First-principles data

| formula | symmetry | system | functional | remark | result |
|---|---|---|---|---|---|
| the gas-phase protolysis Cu(acac)2 + HN(CH3)2 → Cu(N(CH3)2)(acac) + Hacac | - | Hacac: acetylacetone (enol), acac: acetylacetonate | ωB97X-D3(BJ) | - | entropy of activation at 298 K and 1 bar (doublet pathway, from separated reactants) -143.6 J/(mol K); ZPE(TS) − ΣZPE(isolated reactants) for the doublet path -3.3 kJ/mol |
| aluminum and tantalum co-doped tetragonal-phase Hf$_{0.5}$Zr$_{0.5}$O$_2$ (P42/nmc), at 6.25% and 6.25% of cation sites, respectively | - | clamped to the polar phase's (001) plane at 0% biaxial strain, in its own lowest orientation, one quasi-random Hf14Zr14Al2Ta2O64 cell | HSE06 on r²SCAN+rVV10 geometries | not checked against measurements; the tetragonal cell is distorted, and is tetragonal only on average | energy of the highest filled state with respect to the polar Pca2_1 film's, with the anions as the alignment reference -0.15 eV; conduction-band offset relative to the polar Pca21 film (anion-aligned) -0.07 eV |
| tetragonal zirconium silicate (ZrSiO$_4$) | I4$_1$/amd | yttrium dopant on a zirconium site, net spin 2 μB at charge +1 and 1 μB at charge 0 | DD-r²SCAN | - | (+1/0) donor level above the valence band 0.72 eV; (+1/0) donor level below the conduction band 6.96 eV |
| Rh(hfac)(CO)2 adsorbed on Rh(211) precovered with 4.5 Si per nm² | - | 1.78 nm² cell, hfac: hexafluoroacetylacetonate | rev-vdW-DF2 | - | shortest Rh-Si distance (adsorbate Rh, surface Si) 2.30 Å; shortest adsorbate-surface Rh-Rh bond length 2.77 Å; shortest C-Rh distance (adsorbate C, surface Rh) 1.96 Å; shortest O-Rh distance (adsorbate O, surface Rh) 2.28 Å; shortest C-Si distance (adsorbate C, surface Si) 2.01 Å; shortest O-Si distance (adsorbate O, surface Si) 1.70 Å |